Simulation summary

We ran CCSD(T)//ωB97X-D3(BJ) on the reaction BiH₂(g) + e⁻ → BiH⁻(g) + H(g) (remark: not checked against measurements) and found that its 0 K thermochemical limit for the reaction is 0.87 eV.
When the reaction Ru(C6H6)(chd)(g) → Ru(s) + 5/3 C6H6(g) + C2H4(g) (chd: 1,3-cyclohexadiene) is calculated with RPBE//rev-vdW-DF2 (remark: this method missed its lab check, putting depositions too far uphill), the reaction energy without zero-point or thermal corrections is -1.24 eV, the free energy change of the reaction at 200 °C, 1 bar of each gas is -2.60 eV, the free energy change of the reaction at 300 °C, 1 bar of each gas is -2.86 eV and the free energy change of the reaction at 400 °C, 1 bar of each gas is -3.12 eV.
We ran HSE06 on r²SCAN geometries on an O atom (bonded to 3 In and 1 Zn; 1.74 Å from the defect) at interstitial H (charge -1; as a hydroxyl; nearest metals Zn at 2.4 Å, Zn at 2.5 Å, In at 2.6 Å, In at 2.6 Å and In at 2.8 Å) in non-crystalline In-Zn oxide of metal composition In:Zn = 1:2 (remark: such values missed their lab check; a learned potential made the glass; it may ionize in a larger cell; metals trap two of the electrons, and in HSE06 such forms are almost never as stable as charge +1; includes a lasting rearrangement of the glass) and found that its oxygen-17 quadrupolar coupling C_Q is 2.99 MHz.
We ran ωB97M-V//r²SCAN+rVV10 on the reaction [C2H3O2]* + RuCpEt(CO)2 → [C2H3O2]Ru(C5H5)Et(CO)* + CO (RuCpEt(CO)2 = dicarbonyl(cyclopentadienyl)(ethyl)ruthenium) at a full inhibitor layer of acetic acid (bound by AcOH + NH2* → C2H3O2* + NH3; 4.3 per nm²) on non-crystalline Si₃N₄ with 4.3 surface NH₂ and 4.3 surface NH per square nanometer (1.16 nm² supercell) (remark: not checked against measurements; its edge-sharing tetrahedra may be unusually reactive; one patch of a glass that a learned potential made; the separated products may be too high; the slab has a lower form) and found that its reaction energy including product desorption, relative to the separated reactants is 0.89 eV.
We ran HSE06 on r²SCAN geometries on an O atom (bonded to 2 In and 1 Zn; to 1 In, 1 Ga and 1 Zn without the defect; 2.95 Å from the defect) at an O vacancy holding two H (charge +2; as one H on metal and a hydroxyl; the missing O was bonded to 4 In; nearest metals In at 2.0 Å, In at 2.2 Å, In at 2.3 Å, In at 2.5 Å and Ga at 3.5 Å) in amorphous InGaZnO_x (In/Ga/Zn molar ratio 3/1/2) (remark: such values missed their lab check; a learned potential made the glass; includes a lasting rearrangement of the glass) and found that its oxygen-17 quadrupolar coupling C_Q is 3.19 MHz.
We ran transition-state theory on r²SCAN+rVV10 on the reaction O-H* + MoCl5 → O-MoCl4* + HCl at a full inhibitor layer of bis(dimethylamino)dimethylsilane (bound by SiMe2(NMe2)2 + H* → SiC4H12N* + C2H7N; 2.0 per nm²), less one molecule per cell, on amorphous TiO2 with 4.1 OH per nm² (1.46 nm² cell, gas at 10 Pa) (remark: not checked against measurements; one patch of a glass that a learned potential made; with estimated vibrations) and found that its log₁₀ of the net reaction rate per surface site (s⁻¹) at 250 °C, side reactions ignored is 2.9, its log₁₀ of the net reaction rate per surface site (s⁻¹) at 400 °C, side reactions ignored is 3.0 and its log₁₀ of the net reaction rate per surface site (s⁻¹) at 550 °C, side reactions ignored is 2.4.
We ran PBE0-D3(BJ) on a saddle from the learned potential OrbMol-v2 on the gas-phase oxidative addition RhCp + HCl → RhHCpCl (remark: not checked against measurements; DFT didn't confirm this saddle) and found that its transition-state electronic energy relative to the separated reactants (triplet path, step 2 of 2) is -72.3 kJ/mol.
When the reaction B-O-H* + HfCl4 → B-O-HfCl3* + HCl (next cycle's ligand exchange; following O-H* + BCl3 → O-BCl2* + HCl and then O-BCl2* + H2O → O-BCl(OH)* + HCl and then O-BCl(OH)* + H2O → O-B(OH)2* + HCl; the grafted B is bonded to one O of the surface) on α-cristobalite SiO2(101) with 4.9 single silanols per nm² (1.63 nm² cell) is calculated with r²SCAN+rVV10, the transition-state interatomic distance of the H–Cl bond made in the reaction is 1.42 Å, the transition-state interatomic distance of the Hf–O bond made in the reaction is 2.08 Å, the TS bond length of the O–H bond that is cleaved is 1.44 Å, the TS bond length of the Hf–Cl bond that is cleaved is 2.71 Å and the lower bound on the imaginary frequency of the transition state is 388 1/cm.
When an Al atom (bonded to 2 C, and to 2 Ni of the surface) of intact adsorbed AlHMe2 on pristine NiAl(110) (adsorbed at an areal density of 1.08/nm²) is calculated with PBEsol ΔSCF on r²SCAN+rVV10 geometries (remark: its lab check passed, but had no case like this; partly dissociated, with a bond stretched by over 18%), the Al 2p3/2 binding energy shift relative to the substrate peak is -0.17 eV.
When an O monovacancy paired with an O monovacancy in cubic yttria (charge +1, spin 1/2, about C2 symmetry, nucleus: Y with 5 O at 2.22 to 2.32 Å, 4.19 Å from the atom with the most spin, mean of 2 alike) is calculated with DFT-HSE06, the local spin population from Voronoi analysis is 0.112 electrons, the PAW-sphere s spin population of the atom is 0.008 electrons, the PAW-sphere p spin population of the atom is 0.016 electrons, the d-orbital spin population in the atom's PAW sphere is 0.037 electrons and the f component of the site's PAW-sphere spin magnetisation is 0.001 electrons.
When interstitial H paired with a N-on-O substitution in alpha-aluminum oxide (#167) (charge +1, spin 1/2, about C1 symmetry, nucleus: O with 4 Al at 1.86 to 1.99 Å, 2.74 Å from the atom with the most spin) is calculated with DFT-HSE06, the oxygen-17 hyperfine interaction tensor eigenvalue closest to zero is 0.94 MHz, the principal component of A(¹⁷O) with the second-largest magnitude is 1.01 MHz, the oxygen-17 hyperfine interaction tensor eigenvalue farthest from zero is -21.9 MHz and the core contribution to the ¹⁷O Fermi contact term is 6.13 MHz.
We ran ωB97M-V/SMD//B3LYP-D4 on the first transition state in the aqueous cleavage of the Si-O bond of Si(OSiH3)2(SiH3)-OSiH3 (a cluster model of silicon's native oxide) by HF with H3O⁺ (3 further explicit waters, etchant at 1 mol/L, its parts already together, associative path; at this point: Si-F forms and 3 H transfers) and found that its Wiberg bond order (WBO) of the silicon–oxygen bond to the leaving group is 0.71, its intrinsic atomic orbital (IAO) charge on the Si center is 1.50 e, its IAO charge q(O) of the leaving atom is -1.00 e and its Si-F WBO (bond being formed) is 0.38.
We ran rev-vdW-DF2 on Al(Me-amd)(C2H5)2 adsorbed on Al/Ir-terminated IrAl(110) (Me-amd: N,N'-dimethylacetamidinate) (remark: this method missed its lab check) and found that its binding energy to the surface (negative if bound) is -2.14 eV and its formation energy relative to Al(s), CH₄(g), NH₃(g) and H₂(g) is 4.00 eV.
We ran ωB97M-V//r²SCAN+rVV10 on the etch step (*Si)2GeF2 + F2(g) → (*Si)GeF3 + *SiF (F2 breaking the Ge-Si back bond; once the site has reacted with 1 F2) on Si0.5Ge0.5(100)-(2×1), with one F on each dimer atom (at a site where one Ge atom starts bonded to F at 1.72, F at 1.77, Si at 2.39, Si at 2.40 Å, 1.22 nm² cell) (remark: not checked against measurements; one random arrangement of the alloy) and found that its reaction energy with the separated reactants as the zero of energy is -6.73 eV and its reaction energy from the separated reactants to the product, at the best site found is -6.98 eV.
When an O atom (bonded to 1 In and 2 Ga; 2.70 Å from the defect) at an O vacancy (charge 0; the missing O was bonded to 3 Ga; nearest metals Ga at 1.5 Å, Ga at 1.6 Å, Ga at 2.2 Å, Ga at 3.5 Å and Ga at 3.9 Å) in amorphous In-Ga oxide (In:Ga = 1:5) is calculated with DFT-r2SCAN (remark: not checked against measurements; a learned potential made the glass; with the core hole its sign may differ), the initial-state O 1s core-level shift (CLS) from the mean O binding energy in the defect-free film is -0.19 eV and the initial-state chemical shift of the O 1s XPS binding energy from the same atom's defect-free value is -0.13 eV.
We ran LAK ΔSCF on r²SCAN geometries on an O atom (neighbours Ga at 1.89 Å (which has 4 O), In at 2.14 Å (5 O), In at 2.24 Å (5 O), In at 2.32 Å (5 O); 2.71 Å from the defect) at interstitial H (charge -1; as H on metal; nearest metals Ga at 1.7 Å, Zn at 2.0 Å, Zn at 2.4 Å, Zn at 2.8 Å and Zn at 3.2 Å) in amorphous In-Ga-Zn oxide (In:Ga:Zn = 2:1:3) (remark: not checked against measurements; a learned potential made the glass; usually not the lowest form at this charge; without the cell's charged background, about 0.2 eV higher per unit of positive charge) and found that its O 1s XPS binding energy shift vs. the mean over O atoms in the defect-free film is -0.22 eV.
We ran a collision-limit estimate on PBE0-D3(BJ) on the gas-phase reaction [ZrH4]2 → 2 ZrH4 (remark: not checked against measurements) and found that its log10 of an upper bound on the high-pressure rate constant in s⁻¹ at 200 °C is -5.1, its log10 of an upper bound on the high-pressure rate constant in s⁻¹ at 300 °C is -1.4 and its log10 of an upper bound on the high-pressure rate constant in s⁻¹ at 400 °C is 1.2.
When rutile TiO₂ codoped with 1 Sc_Ti and 1 Ta_Ti per 16 f.u. (lowest arrangement found, stress-free, space group Fmm2) is calculated with r²SCAN+rVV10 (remark: not checked against measurements; its symmetry isn't settled), the maximum atomic displacement of O relative to its ideal position is 0.12 Å.
We ran scalar-relativistic PBE0 on an isolated neutral H–Mo atom pair (lowest state found, referenced to the free atoms) (remark: not checked against measurements) and found that its interaction potential at an internuclear distance of 0.25 Å is 557.3 eV, its interaction potential at an internuclear distance of 0.3 Å is 386.5 eV, its interaction potential at an internuclear distance of 0.35 Å is 278.1 eV, its interaction potential at an internuclear distance of 0.4 Å is 203.5 eV, its interaction potential at an internuclear distance of 0.45 Å is 150.3 eV and its interaction potential at an internuclear distance of 0.5 Å is 111.8 eV.
We ran r²SCAN + T-matrix and Boltzmann transport on a Nb-on-C substitution in 3C-silicon carbide (q = +3, Nb relaxed into a vacancy–Nb_i-like complex, phonon–electron scattering omitted, n_def = 1 × 10^20 cm^-3) (remark: this method missed its lab check on dopants that give free carriers; the defect's scattering is probably a little low) and found that its average defect scattering rate of 2 THz phonons from the force-constant difference alone is 0.55 ns⁻¹, its average defect scattering rate of 3 THz phonons from the force-constant difference alone is 3.4 ns⁻¹, its average defect scattering rate of 4 THz phonons from the force-constant difference alone is 16 ns⁻¹, its average defect scattering rate of 6 THz phonons from the force-constant difference alone is 290 ns⁻¹, its average defect scattering rate of 8 THz phonons from the force-constant difference alone is 220 ns⁻¹ and its average defect scattering rate of 12 THz phonons from the force-constant difference alone is 210 ns⁻¹.
When Zn-Mo co-doped wurtzite AlN with 6.25% Zn and 2.08% Mo on the cation sites (relaxed lattice parameters and positions (zero stress), one Al₄₄Zn₃MoN₄₈ SQS, no configurational averaging) is calculated with r²SCAN+rVV10, the ECN(Al) is 4.0, the mean bond length around Al is 1.888 Å, the ECN(Zn) is 3.9, the mean bond length around Zn is 2.013 Å, the ECN(Mo) is 4.0 and the mean bond length around Mo is 1.868 Å.
When an isolated neutral Ti–Cu atom pair (Cu → Ti (at rest), vs. E_lab, classical scattering on the repulsive part of V(r), lowest state found) is calculated with scalar-relativistic r²SCAN (remark: not checked against measurements), the −(1/N)(dE/dx)_n at E = 233 eV is 362 eV Å², the −(1/N)(dE/dx)_n at E = 698 eV is 660 eV Å², the −(1/N)(dE/dx)_n at E = 2328 eV is 1170 eV Å² and the −(1/N)(dE/dx)_n at E = 6983 eV is 1820 eV Å².
When nitrogen substituting for oxygen in amorphous InGaZnO₄ with a low density of 5.24 g/cm³ (O site originally coordinated by Ga (1.83 Å), Zn (1.98 Å) and In (2.05 Å), E_F at the CBM, referenced to ½N₂ and ½O₂) is calculated with DD-PBE0 (remark: a learned potential made the glass; not checked against measurements, and a related check on crystals missed; one site in one model), the energy required to form the defect in charge state +1 is 7.13 eV and the energy required to form the defect in charge state -1 is 3.21 eV.
We ran transition-state theory on ωB97M-V//r²SCAN+rVV10 on the reaction Ru(C5H5)* + H2 → RuH(C5H5)* + H* (with that H on an atom that held the fragment) on hydroxylated monoclinic ZrO2(-111), with 4.5 bridging OH per nm², carrying the product of O-H* + RuCp2 → O-Ru(C5H5)* + CpH (at a gas pressure of 10 Pa, in a 1.33 nm² simulation cell) (remark: not checked against measurements; a lower path may exist; the precursor's own reaction is doubtful) and found that its Arrhenius activation energy for reaction from the adsorbed state (250 °C) is 0.98 eV, its log10 k_fwd (k_fwd in s⁻¹, adsorbed reactant) at 250 °C is 1.8, its log10(k_−1/s⁻¹) for the reverse step at 250 °C is -0.8 and its log10(forward TOF / s⁻¹) at 250 °C, without the back reaction is -6.5.